First-principles data

According to PET-OMAD-S (machine-learned potential), SnSHCl (R3m) (remark: doubtful: it includes the strain energy of another functional's geometry) has a ΔEf of -0.07 eV atom⁻¹.